r²SCAN+rVV10 gives t-phase HfO2 (P42/nmc) with 12.5% Pr (cation-site basis) and 3.12% compensating O vacancies (O-site basis) (fully relaxed, single Hf28Pr4O62 SQS) (remark: the tetragonal cell is distorted, and is tetragonal only on average) an effective number of nearest neighbors of Pr of 7.6, an average bond distance of Pr to its bonded neighbors of 2.408 Å, an effective number of nearest neighbors of Hf of 6.7, an average bond distance of Hf to its bonded neighbors of 2.141 Å, an effective number of nearest neighbors of O of 3.4 and an average bond distance of O to its bonded neighbors of 2.158 Å.